Calculated properties

PBEsol ΔSCF on r2SCAN geometries predicts that a nearest-neighbor V_Te–V_Te pair in cadmium(II) telluride (charge 0, atom: Cd with 1 Cd at 2.75 Å and 2 Te at 2.99 Å, part of the defect) (remark: such values missed their lab check, which had only other elements) has a Cd 3d core-level shift relative to the perfect crystal of -0.12 eV.